First-principles data

* ordered LiHg0.2Cd0.8 (space group P4/mmm): r2SCAN ΔEf -0.27 eV atom⁻¹
* intermetallic HfBi4 (space group P4/mcc): r²SCAN+rVV10 ΔEf -0.01 eV atom⁻¹
* sodium palladium platinum oxide (Na2PdPtO4) (space group P2/m): r2SCAN ΔEf -1.13 eV atom⁻¹
* intermetallic ZrRuSn (space group P4/nmm): r2SCAN ΔEf -0.56 eV atom⁻¹
* intermetallic La4IrSn2 (space group C2/m): r2SCAN ΔEf -0.84 eV atom⁻¹
* ruthenium aluminum boride (Ru4Al3B2) (space group P4/mmm): r2SCAN ΔEf -0.64 eV atom⁻¹
* K2LiIrCl6 (space group P-3m1): r²SCAN+rVV10 ΔEf -1.67 eV atom⁻¹
* intermetallic Mg2Rh3In5 (space group C2/c): r2SCAN ΔEf -0.37 eV atom⁻¹